Calculated properties

cuprostibite (dicopper antimonide); GGA-PBEsol; cell length a: 3.959 Å; unit cell dimension c: 6.056 Å [experimental value: a = 4, c = 6.1 Å (Cu2Sb type)]
Mo1 N2 V1 (No. 164); r²SCAN (remark: doubtful: it includes the strain energy of another functional's geometry); formation enthalpy: -0.90 eV/atom
P1 Sn1 Sr1(100) surface (No. 129), 4.3 Å film; r²SCAN; work function: 3.42 eV
Cd1 Na2 S4 Sn1(001) surface (No. 121), 13.1 Å film; PBE+D3(BJ); theoretical Eg (direct): 0.749 eV
N1 Ru1 W1 (No. 129), C-for-N substitution (CN), 25% C; GGA-PBE; cell length a: 2.866 Å; unit cell dimension c: 8.635 Å; average distance from the dopant site to its 5 nearest neighbors: 2.088 Å; lattice volume change on a per-atom basis: 1.056 %
InGaNAs (P3m1); RPBE+D3 (remark: doubtful: it includes the strain energy of another functional's geometry); formation enthalpy: -0.03 eV/atom
Mg1 O6 Zn5 (No. 8), neutral Zn monovacancy (VZn) (site 4 of 5), 24-atom cell, from the pure elements; PET-OMat-S (machine-learned potential); defect formation energy: 5.47 eV
Cd2 Sb2 Te5 (No. 164), neutral Sb monovacancy (VSb), 36-atom cell; PBE+D3(BJ); mean outward relaxation of the nearest neighbours around the defect: -0.087 Å; max. displacement of host atoms: 0.327 Å
BiVSe4 (P2/m), sheet, 2 layers; PBE+D3(BJ); work function: 5.42 eV
Ge1 O4 Sn1 (No. 31), neutral O monovacancy (VO) (next to 3 Ge), 24-atom cell, from the pure elements; GGA-PBEsol; defect formation energy: 4.54 eV
In1 Pd2 Sr2 (No. 15); GGA-PBEsol; density of states N(E) averaged over approximately EF ± 0.4 eV: 0.489 states/eV per atom
Cu2 Hg1 Se4 Si1 (No. 82); r²SCAN; theoretical largest energy gap near the Fermi level: 0.461 eV; theoretical HOMO-LUMO gap: 0.461 eV
Ge2 N4 Sn1 (No. 6); GGA-PBEsol (remark: doubtful); formation enthalpy: 0.02 eV/atom
In2 N1 P1 (No. 156); GGA-PBE; cell length a: 3.879 Å; unit cell dimension c: 6.442 Å; ρ_calc: 5.432 g/cm^3; mean nearest-neighbor separation: 2.296 Å; minimum distance between any two atoms: 2.191 Å
Ge8 S1 Se3 Sn4 Te8 (No. 156); RPBE; effective mass of electrons: 0.29 m_0
stishovite (silicon(IV) oxide) (No. 136), P-for-O substitution (PO), 1 in 16; GGA-PBEsol; cell length a: 4.337 Å; unit cell dimension c: 2.735 Å; average distance from the dopant site to its 3 nearest neighbors: 2.079 Å; lattice volume change on a per-atom basis: 8.888 %